| Formula | Symmetry | System | Theory | Remark | Result |
|---|---|---|---|---|---|
| FeRuZn<sub>6</sub> | Cmcm | - | DFT (PBEsol) | - | density of states N(E) averaged over approximately E<sub>F</sub> ± 0.4 eV 0.360 states/eV per atom; largest local magnetic moment (spin contribution) 2.060 Bohr magnetons |
| PuPt3 | P4/mmm | - | DFT-LDA | not the ground state | density of states N(E) averaged over approximately E<sub>F</sub> ± 0.4 eV 2.323 states/eV per atom; largest local magnetic moment (spin contribution) 4.416 Bohr magnetons |
| HfScCu<sub>2</sub>Si<sub>2</sub> | P2<sub>1</sub>/m | (100) in-plane biaxial strain of +2.4%, no out-of-plane cell relaxation | DFT (PBEsol) | - | density of states N(E) averaged over approximately E<sub>F</sub> ± 0.4 eV 0.456 states/eV per atom; total energy per atom referenced to zero strain 17.97 meV per atom; mean in-plane normal stress in the tension-positive convention 7.597 GPa |
| Pu<sub>4</sub>YCo<sub>3</sub> | I4/mcm | - | BEEF-vdW | doubtful | density of states N(E) averaged over approximately E<sub>F</sub> ± 0.4 eV 2.668 states/eV per atom; spin polarisation near the Fermi level 77.89 %; largest local magnetic moment (spin contribution) 5.453 Bohr magnetons |